formula & symmetry & functional & result & expt. \\
\hline
Cu2SiO3 & Amm2 & r2SCAN meta-GGA & density 3.06 g/cm^3; decomposition energy (negative if stable) 149 meV per atom; cohesive energy E$_{c}$ 5.12 eV/atom & - \\
NaLaTi$_{2}$O$_{6}$ & Pmn2$_{1}$ & r2SCAN meta-GGA & density 5.09 g/cm^3; cohesive energy E$_{c}$ 6.46 eV/atom & - \\
CsHf$_{3}$Te$_{3}$ & P6$_{3}$/m & r2SCAN+rVV10 & density 7.51 g/cm^3; decomposition energy (negative if stable) 176 meV per atom; cohesive energy E$_{c}$ 4.79 eV/atom; density of states at the Fermi energy 0.34 per eV per atom & - \\
Zr$_{3}$Ge$_{2}$C$_{2}$ & R$\bar{3}$m & r2SCAN meta-GGA & density 6.53 g/cm^3; decomposition energy (negative if stable) 163 meV per atom; cohesive energy E$_{c}$ 6.40 eV/atom; density of states at the Fermi energy 0.29 per eV per atom & - \\
Zn5O4F2 & Pmn21 & r2SCAN meta-GGA & density 5.58 g/cm^3; decomposition energy (negative if stable) 17 meV per atom; cohesive energy E$_{c}$ 3.74 eV/atom & - \\
PbBe$_{3}$O$_{4}$ & P$\bar{6}$2c & r2SCAN meta-GGA & density 5.98 g/cm^3; decomposition energy (negative if stable) 120 meV per atom; cohesive energy E$_{c}$ 5.62 eV/atom & - \\
Zr$_{3}$Nb$_{2}$Ge$_{3}$ & P6$_{3}$/mcm & r2SCAN meta-GGA & density 7.56 g/cm^3; decomposition energy (negative if stable) 19 meV per atom; cohesive energy E$_{c}$ 6.00 eV/atom; density of states at the Fermi energy 0.56 per eV per atom & - \\
Sc$_{27}$GeN$_{25}$ & P4mm & r2SCAN meta-GGA & density 4.28 g/cm^3; decomposition energy (negative if stable) 35 meV per atom; cohesive energy E$_{c}$ 6.45 eV/atom; density of states at the Fermi energy 0.13 per eV per atom & - \\
K$_{5}$As$_{4}$ & C2/m & DFT (PBEsol) & density 2.90 g/cm^3; decomposition energy (negative if stable) -10 meV per atom; density of states at the Fermi energy 0.19 per eV per atom & - \\
Zr3Ti3W4Te3Se13S4 & P3 & r2SCAN meta-GGA & density 5.98 g/cm^3; decomposition energy (negative if stable) 13 meV per atom; cohesive energy E$_{c}$ 4.90 eV/atom; density of states at the Fermi energy 0.08 per eV per atom & - \\
Mg$_{3}$(BO$_{3}$)$_{2}$ & Pnnm & r2SCAN meta-GGA & density 3.10 g/cm^3; decomposition energy (negative if stable) -11 meV per atom; cohesive energy E$_{c}$ 6.03 eV/atom & density = 3.1 g/cm³ (kotoite) \\
CoPt & R-3m & r2SCAN meta-GGA & density 15.78 g/cm^3; cohesive energy E$_{c}$ 5.22 eV/atom; density of states at the Fermi energy 0.807 per eV per atom & CoPt (phase not stated): density = 15.74 g/cm³ (annealed, partially ordered) \\
Li4Zr4O3 & R-3m & r2SCAN meta-GGA & density 5.12 g/cm^3; decomposition energy (negative if stable) 73 meV per atom; cohesive energy E$_{c}$ 4.98 eV/atom; density of states at the Fermi energy 0.28 per eV per atom & - \\
YSc3Hf5Ge8Se24 & Cm & r2SCAN+D4 & density 5.82 g/cm^3; decomposition energy (negative if stable) 40 meV per atom; density of states at the Fermi energy 0.16 per eV per atom & - \\
Ag$_{4}$Nb$_{5}$MoO$_{15}$F$_{5}$ & P1 & r2SCAN+rVV10 & density 5.99 g/cm^3; decomposition energy (negative if stable) 41 meV per atom; cohesive energy E$_{c}$ 5.68 eV/atom & - \\
ZrSb$_{2}$ & P4/nmm & r2SCAN meta-GGA & density 7.53 g/cm^3; decomposition energy (negative if stable) 65 meV per atom; cohesive energy E$_{c}$ 4.16 eV/atom; density of states at the Fermi energy 0.39 per eV per atom & - \\
ordered HfTa$_{0.5}$Nb$_{0.5}$C$_{2}$ & R$\bar{3}$m & r2SCAN meta-GGA & density 11.97 g/cm^3; decomposition energy (negative if stable) 0 meV per atom; cohesive energy E$_{c}$ 8.10 eV/atom; density of states at the Fermi energy 0.28 per eV per atom & - \\
Zr$_{8}$B$_{6}$N$_{4}$Te & P$\bar{6}$m2 & r2SCAN meta-GGA & density 6.98 g/cm^3; decomposition energy (negative if stable) 77 meV per atom; cohesive energy E$_{c}$ 6.84 eV/atom; density of states at the Fermi energy 0.13 per eV per atom & - \\
SrY$_{2}$Al$_{8}$C$_{8}$ & P2/m & r2SCAN meta-GGA & density 3.61 g/cm^3; decomposition energy (negative if stable) 73 meV per atom; cohesive energy E$_{c}$ 5.55 eV/atom & - \\
Y$_{4}$Sb$_{3}$O & P4/nmm & r2SCAN meta-GGA & density 5.90 g/cm^3; decomposition energy (negative if stable) 24 meV per atom; cohesive energy E$_{c}$ 5.21 eV/atom; density of states at the Fermi energy 0.21 per eV per atom & - \\
Li$_{2}$SnO$_{3}$ & C2/m & r2SCAN meta-GGA & density 5.03 g/cm^3; decomposition energy (negative if stable) -45 meV per atom; cohesive energy E$_{c}$ 4.55 eV/atom & Li2SnO3 (β, C2/c): density = 4.98 g/cm³ (single crystal, X-ray density, X-ray diffraction) \\
Ge$_{3}$O$_{5}$(OH)$_{2}$ & C2 & r2SCAN+rVV10 & density 5.36 g/cm^3; decomposition energy (negative if stable) 34 meV per atom; cohesive energy E$_{c}$ 4.73 eV/atom & - \\
Ca$_{6}$Lu$_{4}$CoNi$_{15}$GaSi$_{3}$ & P$\bar{1}$ & r2SCAN meta-GGA & density 7.43 g/cm^3; decomposition energy (negative if stable) 81 meV per atom; cohesive energy E$_{c}$ 4.42 eV/atom; density of states at the Fermi energy 0.56 per eV per atom & - \\
Ag$_{47}$S$_{24}$I & P2/m & r2SCANh & density 6.51 g/cm^3; decomposition energy (negative if stable) 18 meV per atom & - \\
NaSr$_{5}$GeSe$_{5}$ & Cm & r2SCAN meta-GGA & density 4.26 g/cm^3; decomposition energy (negative if stable) 43 meV per atom; cohesive energy E$_{c}$ 4.19 eV/atom & - \\
Ba$_{2}$La$_{8}$Al$_{2}$O$_{3}$Te$_{2}$ & I4/mmm & r2SCAN+rVV10 & density 6.14 g/cm^3; cohesive energy E$_{c}$ 5.16 eV/atom; density of states at the Fermi energy 0.777 per eV per atom & - \\
Ti$_{9}$Ta$_{3}$Sn$_{3}$C$_{8}$Bi$_{3}$ & Pm & r2SCAN meta-GGA & density 8.44 g/cm^3; cohesive energy E$_{c}$ 6.22 eV/atom; density of states at the Fermi energy 0.45 per eV per atom & - \\
Zr$_{2}$CO & P6$_{3}$mc & r2SCAN meta-GGA & density 6.91 g/cm^3; decomposition energy (negative if stable) 29 meV per atom; cohesive energy E$_{c}$ 7.43 eV/atom; density of states at the Fermi energy 0.02 per eV per atom & - \\
Cr$_{2}$SnF$_{8}$ & P$\bar{1}$ & r2SCAN meta-GGA & density 4.01 g/cm^3; decomposition energy (negative if stable) 4 meV per atom; cohesive energy E$_{c}$ 4.48 eV/atom & - \\
KSr$_{2}$Hf$_{2}$TiON$_{5}$ & P4/nmm & r2SCAN meta-GGA & density 6.07 g/cm^3; decomposition energy (negative if stable) 36 meV per atom; cohesive energy E$_{c}$ 5.85 eV/atom & - \\
Pb$_{3}$CdRu$_{4}$O$_{14}$ & R$\bar{3}$m & r2SCAN meta-GGA & density 8.35 g/cm^3; decomposition energy (negative if stable) 7 meV per atom; cohesive energy E$_{c}$ 4.60 eV/atom; density of states at the Fermi energy 0.33 per eV per atom & - \\
ordered Mg$_{0.6}$Cd$_{0.4}$S & I$\bar{4}$m2 & r2SCAN meta-GGA & density 3.21 g/cm^3; decomposition energy (negative if stable) 20 meV per atom; cohesive energy E$_{c}$ 3.51 eV/atom & - \\